DFT results

gas-phase dissociative electron attachment e⁻ + HfCl4(OMe2) → HfCl3(OMe2)⁻ + Cl | r2SCAN-D4//ωB97X-D3(BJ) (remark: not checked against measurements) | thermodynamic energy threshold E_thr at 0 K 4.50 eV
aqueous-phase complexation reaction Hf(OH)₄(H₂O)₂ + C₆H₆O₂ ⇌ Hf(C₆H₄O₂)(OH)₂(H₂O)₂ + 2 H₂O, ligand, in any protonation state: catecholate | ωB97M-V/SMD//B3LYP-D4 with 12 explicit outer waters plus a DLPNO-CCSD(T) correction found without them (remark: not checked against measurements, and ωB97M-V/SMD's mean absolute error on binding constants is 1.8 log units) | log_10 K (25 °C) 7.1
m-hafnia, rhenium dopant on a hafnium site, net spin 2 μB at charge +1 and 3 μB at charge 0 | DD-r2SCAN (remark: a lower electronic state was found; such values missed their lab check) | energy released on relaxing charge state +1 from the equilibrium geometry of charge state 0 to its own 1.49 eV | Huang–Rhys S of the final charge state +1 after a vertical transition at the geometry of charge state 0 40 | effective vibrational quantum ħΩ at charge +1 along the generalized coordinate Q between charge states +1 and 0 33 meV | energy released on relaxing charge state 0 from the equilibrium geometry of charge state +1 to its own 1.72 eV | Huang–Rhys S of the final charge state 0 after a vertical transition at the geometry of charge state +1 62 | effective vibrational quantum ħΩ at charge 0 along the generalized coordinate Q between charge states +1 and 0 25 meV
non-crystalline Hf₀.₅Zr₀.₅O₂ layer over a non-crystalline SiO₂ underlayer, O atom (bonded to 2 Si at 1.63 to 1.64 Å with an angle of 129°; 6.0 Å into the amorphous SiO2 from the interface) in a stack | r2SCAN ΔSCF on HSE06 geometries (remark: atoms' shifts narrowly missed their lab check; one small model of the interface; includes this model's interface dipole) | oxygen 1s binding energy minus its average over the interior of the amorphous Hf₀.₅Zr₀.₅O₂ layer 1.87 eV
amorphous InGaZnO4 of low density (5.24 g/cm³), In atom (bonded to 5 O; to 6 O without the defect; 2.06 Å from the defect) at an O vacancy holding one H (charge -1; as H on metal; the missing O was bonded to 2 In and 2 Zn; nearest metals In at 1.7 Å, Zn at 1.8 Å, In at 2.1 Å, Zn at 2.3 Å and Ga at 3.4 Å) | r²SCAN (remark: not checked against measurements; a learned potential made the glass; it may ionize in a larger cell; metals trap two of the electrons, and in HSE06 such forms are almost never as stable as charge +1; without the cell's charged background, about 0.2 eV higher per unit of positive charge; with the core hole its sign may differ) | In 1s binding energy shift without final-state effects, relative to the In average in the defect-free film -0.23 eV | In 1s BE shift (initial state only, same atom, defective minus pristine) 0.34 eV
hydroxylated hexagonal La₂O₃(0001) slab with a surface OH concentration of 10.0 nm⁻², reaction O-H* + HfCl4 → O-HfCl3* + HCl, 1.20 nm² cell | r2SCAN+rVV10 (remark: other bonds change too; the saddle may be that of another motion; the slab has a lower form; the surface has many forms, and lower ones may exist) | dTS(H–Cl) of the bond formed in the reaction 1.28 Å | dTS(Hf–O) of the bond formed in the reaction 2.01 Å | O–H separation at the saddle point for the bond that breaks 3.48 Å | minimum possible magnitude of the transition state's imaginary frequency 147 cm^-1
organosilicate glass (SiCOH) with two methyl groups to three Si (modelled as Si27C18O45H54), one HF molecule, at one cell's lowest site, centred 2.59 Å from the nearest atom of the undisturbed glass, closest contact H to O 1.72 Å, at rest | r2SCAN+rVV10 (remark: the glass is a bond-switching model) | maximum guest harmonic frequency in the frozen-host approximation 3580 cm^-1 | harmonic wavenumber ν̃ of the 2nd highest guest mode in a rigid glass matrix 710 cm^-1 | 3rd highest harmonic vibrational wavenumber of the guest in the rigid glass 650 cm^-1 | 4th highest harmonic frequency of the guest (host atoms fixed) 170 cm^-1 | 5th highest harmonic frequency of the guest (host atoms fixed) 80 cm^-1 | 6th highest harmonic frequency of the guest (host atoms fixed) 50 cm^-1
reaction OH* → H* + O* on Co/Si-terminated CoSi(100) precovered with 15.4 Si per nm², 1.17 nm² cell | RPBE//rev-vdW-DF2 (remark: the barrier may be too high, as the path starts above the reactants' lowest state; the surface itself rearranges) | ETS(covered) − ETS(clean), both relative to the gas phase -0.19 eV
the reaction Al(CH3)2F* → Al(CH3)2* + F* on Al-terminated Al3Ti(110) | harmonic transition-state theory on r2SCAN+rVV10//rev-vdW-DF2 (remark: the same calculation in rev-vdW-DF2 missed its lab check on barriers; further bonds break past the saddle) | log10 of the rate constant of the forward reaction in s⁻¹ at 200 °C 5.4 | log10 of the rate constant of the forward reaction in s⁻¹ at 300 °C 6.7 | log10 of the rate constant of the forward reaction in s⁻¹ at 400 °C 7.6 | lg(k_rev/s⁻¹) at 300 °C, site-normalised, unit coverages 10.3 | log10 of the reaction probability per gas-surface collision at 300 °C 0.0
Al on the Ni site at the (011) twin boundary in MnP-type NiSi, 1.51 solute atoms per nm² | RPBE (remark: not checked against measurements) | most-stable-site segregation energy, bulk NiSi same-site reference, negative when bound -0.58 eV
rutile TiO2 with 1 N for O and 1 F for O in 8 formula units, lowest arrangement found, stress-free, space group Cm, the ideal rutile cell's axes a ≤ b, single domain at 0 K and fixed strain | r2SCAN+rVV10 with PBEsol's Born charges and ε∞ (remark: this method missed its lab check; undoped rutile TiO2 comes out much too soft) | avg. static dielectric constant κ 121 | static dielectric constant along a 99.4 | total (electronic + ionic) dielectric constant along b 99.4 | c-axis static dielectric constant 164
the aqueous cleavage of the Si-N bond of Si(NH2)3-NHSi(OH)3 (a cluster model of silicon nitride) by water (helped by H3PO4), 3 further explicit waters, etchant at 1 mol/L, associative path | ωB97M-V/SMD//B3LYP-D4 (remark: this method missed its lab check) | ΔG(INT7) vs. separated reactants (adduct, 25 °C) -72.4 kJ/mol | Gibbs energy of the eighth transition state relative to the separated reactants (H transfer, 25 °C) -46.9 kJ/mol | Gibbs energy of the eighth intermediate relative to the separated reactants (adduct, 25 °C) -47.3 kJ/mol | Gibbs energy of the ninth transition state relative to the separated reactants (H transfer, 25 °C) -32.1 kJ/mol | Gibbs energy of the ninth intermediate relative to the separated reactants (adduct, 25 °C) -39.6 kJ/mol | Gibbs energy of the tenth transition state relative to the separated reactants (Si-N breaks, 25 °C) -21.8 kJ/mol
4H-silicon carbide, beryllium dopant on a carbon site, on the quasi-cubic site of C, net spin 2 μB at charge +2 and 3 μB at charge +1, in a metastable form at charge +2 | HSE06 (remark: it has rearranged away from the named sites; one charge is never the lowest (negative U); such energies were too low in their lab check) | vertical transition energy for radiative electron capture, initial charge state +2 1.10 eV | E_opt (vertical), hole photoionization to the valence band from charge +2 2.04 eV
the gas-phase dissociative electron attachment e⁻ + SeCl(NHMe) → SeCl⁻ + NHMe | CCSD(T)//ωB97X-D3(BJ) (remark: not checked against measurements) | thermodynamic energy threshold E_thr at 0 K 0.08 eV
gas-phase reaction La(SiH3)Cl2 → LaCl2 + SiH3 | a collision-limit estimate on ωB97M(2)//PBE0-D3(BJ) (remark: not checked against measurements) | log10 k∞ (s⁻¹), upper bound, 200 °C -8.1 | log10 k∞ (s⁻¹), upper bound, 300 °C -3.7 | log10 k∞ (s⁻¹), upper bound, 400 °C -0.6
gas-phase reaction RuCp2 + H2O → RuCp(OH) + CpH | PBE0-D3(BJ) (remark: not checked against measurements; the saddle lies below the separated products; the barrier from the reactants' complex may be much higher) | single-step enthalpy barrier at 298 K from separated reactants 206.7 kJ/mol | entropy of the transition state relative to the separated reactants at 298 K and 1 bar, single step -122 J/(mol K)